Calculated properties

According to DD-PBE0 on HSE06 geometries, Zn on Ga's site next to a vacancy of As in zinc-blende GaAs (space group F-43m) (charge +1, spin 1/2, about Cs symmetry, nucleus: As with 4 Ga at 2.45 to 2.46 Å, 6.19 Å from the atom with the most spin) (remark: this charge is never the stable one; the sign means little, as η is near 1) has an eQV_zz/h at the ⁷⁵As nucleus of -4.65 MHz.